Calculated properties

K2TaSbO6 in Fm-3m, temperature: 300, grain: 20 / Boltzmann equation in r²SCAN / mean κ_lat at T = 300 K obtained by solving the phonon Boltzmann equation with r2SCAN force constants: 18.24 W m⁻¹ K⁻¹ / smallest eigenvalue of the κL tensor at 300 K (r2SCAN-BTE): 18.24 W m⁻¹ K⁻¹ / κL,max/κL,min at 300 K (r2SCAN, BTE): 1.00 / mean ratio of phonon line width to phonon frequency at 300 K (DFT-BTE, r2SCAN): 1.0 % / relative coherence contribution to the lattice thermal conductivity at 300 K (BTE, r2SCAN): 3 % / κL (r2SCAN, T = 300 K, grain size 20 nm): 7.4 W m⁻¹ K⁻¹
potassium indium antimonide K2InSb2 in Pnma, #62, temperature: 300 / Boltzmann equation in r²SCAN+rVV10 / mean κ_lat at T = 300 K obtained by solving the phonon Boltzmann equation with r2SCAN force constants: 0.33 W m⁻¹ K⁻¹ / smallest eigenvalue of the κL tensor at 300 K (r2SCAN-BTE): 0.30 W m⁻¹ K⁻¹ / κL,max/κL,min at 300 K (r2SCAN, BTE): 1.22 / mean relative phonon linewidth at 300 K (dispersion-corrected r2SCAN): 4.6 % / off-diagonal share of the phonon thermal conductivity at 300 K (r2SCAN including dispersion interactions): 30 %